First-principles data

At the r²SCAN+rVV10 with PBEsol's Born charges and ε∞ level, perovskite CaTiO3 with 1 Bi and 1 Na both substituting for Ca per 8 formula units (most stable configuration found, fully relaxed, Pm symmetry, pseudocubic a ≤ b ≤ c, clamped single-domain values at 0 K) (remark: this method missed its lab check; the perovskite cell's tilts and polarity may come from its cation order; the cell is polar, so this may be a frozen ferroelectric's response; r2SCAN+rVV10 overestimates undoped CaTiO3's permittivity) shows a lowest principal value of the static dielectric constant κ of 116, a middle eigenvalue of the static dielectric tensor of 305 and a maximum principal static relative permittivity of 330.
At the PBEsol level, a superlattice of alternating (001) layers of perovskite BaTiO3 and BaSnO3 (2 and 2 cation planes in turn, stress-free, space group Amm2, pseudocubic axes a ≤ b, single domain at 0 K and fixed strain) (remark: the same calculation in r2SCAN+rVV10 missed its lab check; its symmetry isn't settled) shows a lowest principal value of the static dielectric constant κ of 21.5, a middle eigenvalue of the static dielectric tensor of 27.9 and a maximum principal static relative permittivity of 32.3.
According to PBEsol, perovskite SrTiO3 with 4 Sr replaced by Ba in a supercell of 8 formula units (one quasi-random cell, (111) film clamped to the lattice of SrRuO3, space group Cc, pseudocubic axes a ≤ b ≤ c, single domain at 0 K and fixed strain) (remark: the same calculation in r2SCAN+rVV10 missed its lab check; functionals disagree over twofold along one direction; for one orientation of the dopants; the cell is polar, so this may be a frozen ferroelectric's response; omits the quantum motion that keeps real SrTiO3 non-polar) has a lowest principal value of the static dielectric constant κ of 89.8, a middle eigenvalue of the static dielectric tensor of 149 and a maximum principal static relative permittivity of 149.